Crystal	Symmetry	System	Method	Remark	Result
zircon (ZrSiO4)	-	(La_Zr + Y_Zr) complex, charge 0, spin 1, about C1 symmetry	PBEsol on HSE06 geometries	the defect's images may have set the spin's place	sum of La atomic spin populations 0.02 electrons; sum of O atomic spin populations 2.02 electrons; sum of Si atomic spin populations -0.02 electrons; sum of Y atomic spin populations 0.00 electrons; sum of Zr atomic spin populations -0.02 electrons
monoclinic ZrO2	P21/c, #14	(La_Zr + Sc_Zr) complex, charge -1, spin 1/2, about C1 symmetry	r²SCAN on HSE06 geometries	this charge is never the stable one	sum of La atomic spin populations 0.02 electrons; sum of O atomic spin populations 1.01 electrons; sum of Sc atomic spin populations -0.01 electrons; sum of Zr atomic spin populations -0.02 electrons
hexagonal La2O3	P-3m1, #164	(N_O + Si_La) complex, charge -1, spin 1/2, on the O site with 4 La at a mean 2.39 Å, about C1 symmetry	HSE06	this charge is never the stable one; the cell is far too small for this state	sum of La atomic spin populations 0.54 electrons; sum of N atomic spin populations 0.00 electrons; sum of O atomic spin populations 0.45 electrons; sum of Si atomic spin populations 0.00 electrons